Computed values

Within WC, a freestanding sheet of Bi1 Sb1 Se1 Te2 is found to have a calculated widest gap near the Fermi level of 0.673 eV and a calculated gap between filled and empty levels of 0.673 eV. phenacite-type Ge₃N₄ was studied in PBE+D3(BJ), where its calculated widest gap near the Fermi level equals 1.769 eV and its calculated gap between filled and empty levels equals 1.769 eV. Within HSE06@PBE, the neutral O vacancy (VO) (site 1 of 4) in Hf1 O4 Zr1 (No. 7) (24 atoms per supercell) is found to have a calculated widest gap near the Fermi level of 3.157 eV and a calculated gap between filled and empty levels of 2.076 eV. Se at the Br position (SeBr) in Br1 Cl2 Li3 (No. 12) (1-in-5 replacement) was studied in AM05, where its calculated widest gap near the Fermi level equals 4.141 eV and its calculated gap between filled and empty levels equals 0.586 eV. Within PBEsol, Se at the Br position (SeBr) in Ag1 Br2 Na1 (No. 166) (1-in-14 replacement) is found to have a calculated widest gap near the Fermi level of 1.677 eV and a calculated gap between filled and empty levels of 0.000 eV. Within HSE06@PBE, Cs at the K position (CsK) in B2 K3 Nb3 O12 (No. 157) (1-in-6 replacement) is found to have a calculated widest gap near the Fermi level of 4.500 eV and a calculated gap between filled and empty levels of 4.500 eV. Within r²SCAN, the neutral As vacancy (VAs) in As1 In4 P3 (No. 215) (32 atoms per supercell) is found to have a calculated widest gap near the Fermi level of 0.938 eV and a calculated gap between filled and empty levels of 0.000 eV. The neutral Se vacancy (VSe) in In2 S1 Se1 (No. 164) (32 atoms per supercell) was studied in PBE+D3(BJ), where its calculated widest gap near the Fermi level equals 0.518 eV and its calculated gap between filled and empty levels equals 0.518 eV. Within r²SCAN, Si substituting for As in Ga2AlP2As (P3m1) (1 in 4) (remark: doubtful: the moment doesn't fit the electron count, so bands are partly filled on this k-mesh) is found to have a calculated widest gap near the Fermi level of 1.069 eV and a calculated gap between filled and empty levels of 0.000 eV. A neutral Ga antisite on the As site (GaAs) (site 1 of 6) in Al5 As6 Ga1 (No. 156) (48 atoms per supercell) was studied in HSE03, where its calculated widest gap near the Fermi level equals 0.471 eV and its calculated gap between filled and empty levels equals 0.000 eV. The neutral O vacancy (VO) (site 2 of 2) in Ca1 Mo2 O8 Pb1 (No. 82) (24 atoms per supercell) was studied in PBEsol, where its calculated widest gap near the Fermi level equals 1.678 eV and its calculated gap between filled and empty levels equals 0.709 eV. Ba at the Sr position (BaSr) in rocksalt SrS (No. 225) (1-in-16 replacement) was studied in HSE06, where its calculated widest gap near the Fermi level equals 3.451 eV and its calculated gap between filled and empty levels equals 3.451 eV. Measurements on undoped SrS (Fm-3m) find a band gap of 4.1 eV (298 K). Ge1 O4 Si1 (No. 18) was studied in PBE, where its calculated widest gap near the Fermi level equals 2.954 eV and its calculated gap between filled and empty levels equals 2.954 eV. SnPtS4 (C2/m) was studied in PBEsol, where its calculated widest gap near the Fermi level equals 0.820 eV and its calculated gap between filled and empty levels equals 0.820 eV. Bi1 O3 Sc1 (No. 161) was studied in HSEsol, where its calculated widest gap near the Fermi level equals 4.205 eV and its calculated gap between filled and empty levels equals 4.205 eV. Within PBE, chalcopyrite ZnSnP₂ (No. 122) is found to have a calculated widest gap near the Fermi level of 1.011 eV and a calculated gap between filled and empty levels of 1.011 eV. As measured, it has a band gap of 1.66 eV. Mg3 O8 Zn5 (No. 6) was studied in PBEsol, where its calculated widest gap near the Fermi level equals 1.504 eV and its calculated gap between filled and empty levels equals 1.504 eV. Within HSE06, In at the Sn position (InSn) in Ge1 S4 Sn1 (No. 156) (1-in-4 replacement) is found to have a calculated widest gap near the Fermi level of 0.787 eV, a calculated gap between filled and empty levels of 0.000 eV, a net spin moment of the cell of 1 μB and a largest spin moment on one atom of 0.120 μB. O3 Sn1 Zn1 (No. 2) was studied in PBE, where its calculated widest gap near the Fermi level equals 0.628 eV and its calculated gap between filled and empty levels equals 0.628 eV. When O3 Sn1 Zn1 (phase not stated) is measured, the band gap is 3.5 eV (1e+20 carriers per cm³). C substituting for N (site 2 of 2) in beta-Si3N4 (P63/m) (6.25% C) was studied in WC, where its calculated widest gap near the Fermi level equals 2.844 eV and its calculated gap between filled and empty levels equals 0.427 eV. In the lab, undoped Si3N4 (amorphous) shows a band gap of 5.0 eV (stoichiometric). Within PBEsol, vanadium at the W position (site 1 of 2) in γ-WO₃ (1-in-8 replacement) (remark: doubtful: the cells may differ in a second way, such as a distortion that only some of them made, so their differences needn't come from the stated change) is found to have a calculated widest gap near the Fermi level of 1.263 eV and a calculated gap between filled and empty levels of 0.000 eV. Experimentally, WO3 (P21/c) has a band gap of 2.7 eV (n-type). Ge1 Se4 Sn1 (No. 82) ((001) biaxial strain, ε∥ = +1.5%) was studied in mBJ, where its calculated widest gap near the Fermi level equals 2.168 eV and its calculated gap between filled and empty levels equals 2.168 eV. Within r²SCAN, 24R-SiC is found to have a calculated widest gap near the Fermi level of 2.086 eV and a calculated gap between filled and empty levels of 2.086 eV. In the lab, SiC (R3m) shows a band gap of 2.73 eV (24R, indirect, exciton energy gap (exciton binding energy not added), low temperature, optical absorption and luminescence). Within PBE, Zn at the Al position (ZnAl) in Al1 Mg1 O4 Sc1 (No. 160) (1-in-4 replacement) is found to have a calculated widest gap near the Fermi level of 3.873 eV and a calculated gap between filled and empty levels of 0.000 eV. A neutral Se-on-S antisite (site 3 of 3) in a sheet of Pt4SeS7 (36-atom cell) was studied in HSE06, where its calculated widest gap near the Fermi level equals 2.475 eV and its calculated gap between filled and empty levels equals 2.475 eV. O5 Sn1 W1 (No. 8) was studied in PBEsol, where its calculated widest gap near the Fermi level equals 2.078 eV and its calculated gap between filled and empty levels equals 2.078 eV. Within PBE, Nb at the Ti position (NbTi) in Ge1 O4 Ti1 (No. 65) (1-in-4 replacement) is found to have a calculated widest gap near the Fermi level of 1.245 eV and a calculated gap between filled and empty levels of 0.000 eV. A neutral Mn vacancy in NaMnO2 (P-1) (32-atom cell) was studied in r²SCAN, where its calculated widest gap near the Fermi level equals 0.670 eV and its calculated gap between filled and empty levels equals 0.065 eV. Within HSE06, a sheet of WSeTe is found to have a calculated widest gap near the Fermi level of 1.839 eV and a calculated gap between filled and empty levels of 1.839 eV. As1 Ga7 P6 (No. 8) was studied in PBE+D3, where its calculated widest gap near the Fermi level equals 1.435 eV and its calculated gap between filled and empty levels equals 1.435 eV. Cd1 Hg1 S3 Zn1 (No. 156) ((0001) biaxial strain ε∥ = +2%, ordered-cell indexing) was studied in optB88-vdW, where its calculated widest gap near the Fermi level equals 0.494 eV and its calculated gap between filled and empty levels equals 0.494 eV. Within r²SCAN, a neutral Ga vacancy (site 1 of 2) in YGa2N3 (P3m1) (24-atom cell) is found to have a calculated widest gap near the Fermi level of 0.580 eV and a calculated gap between filled and empty levels of 0.535 eV.